Q: What does r2SCAN give for an O atom (bonded to 3 In and 1 Zn; 2.83 Å from the defect) at an O vacancy holding one H (charge +1; as H on metal; the missing O was bonded to 2 In and 2 Zn; nearest metals Zn at 1.9 Å, In at 2.0 Å, In at 2.4 Å, Zn at 2.5 Å and Zn at 3.8 Å) in a-InGaZnO₄ (remark: not checked against measurements; a learned potential made the glass; without the cell's charged background, about 0.2 eV higher per unit of positive charge; with the core hole its sign may differ)?
A: The O 1s binding energy shift without final-state effects, relative to the O average in the defect-free film is -0.24 eV and the initial-state chemical shift of the O 1s XPS binding energy from the same atom's defect-free value is 0.24 eV.

Task: estimate the transition-state theory on HSE06-D3(BJ)//r²SCAN+rVV10 result for (benzene)(1,3-cyclohexadiene)ruthenium adsorbed on a full inhibitor layer of acetic acid (bound by AcOH + OH* → C2H3O2* + H2O; 3.4 per nm²), less one molecule per cell, on OH-terminated amorphous SiO₂ (4.1 OH nm⁻²) (1.45 nm² surface unit cell) (remark: not checked against measurements; one patch of a glass that a learned potential made; the slab has a lower form; with estimated vibrations).
Answer: Arrhenius activation energy E_a,des for desorption of the intact molecule, T = 250 °C 0.69 eV, log10 of the rate constant for non-dissociative desorption in s⁻¹ at 150 °C 9.7, log10 of the rate constant for non-dissociative desorption in s⁻¹ at 250 °C 11.3 and log10 of the rate constant for non-dissociative desorption in s⁻¹ at 350 °C 12.3